Computed values

* KMgAl3TiSi2O12 (#5): DFT (r2SCAN) ρ 3.02 g/cc, decomposition energy ΔE_d (compound minus competing phases) 23 meV atom⁻¹, atomization energy per atom 6.21 eV/atom
* hcp Zr: DFT (r2SCAN) ρ 6.45 g/cc, decomposition energy ΔE_d (compound minus competing phases) 12 meV atom⁻¹, atomization energy per atom 5.68 eV/atom, DOS at E_F 0.76 per eV per atom [experiment: density = 6.506 g/cm³ (at STP), cohesive energy = 6.316 eV per atom]